Simulation summary

PBEsol, quasi-harmonic to first order run on Au₂CaSi₂ in I4/mmm finished: PBEsol coefficient of linear thermal expansion (CLTE) at 300 K, averaged over the three axes = 14.8 10⁻⁶/K, mean linear CTE (300–1000 K, PBEsol) = 15.6 10⁻⁶/K, GGA-PBEsol mean Grüneisen coefficient at 300 K = 2.18, (∂P/∂T)_V at 300 K from PBEsol = 4.55 MPa/K
r2SCAN meta-GGA run on La2ZnSnO6 in P21/c finished: smallest principal effective mass of holes = 0.84 m_0, maximum eigenvalue of the hole effective-mass tensor = 4.31 m_0, DOS effective mass m_d* for holes = 2.29 m_0, vertical energy spacing from the valence band edge to the next band below = 0.09 eV, closest approach in energy of the top valence band to the next lower band around the VBM = 0.00 eV, depth of the highest opposite-spin valence state below the valence band maximum = 0.00 eV
r2SCAN+rVV10 run on ordered Ga₀.₅Al₀.₅F₃ in Imma finished: static k value = 4
r2SCAN, of the electrons alone run on Pb₂SrI₆ in P3̄1m finished: optical anisotropy Δn = 0.205, index of refraction = 2.176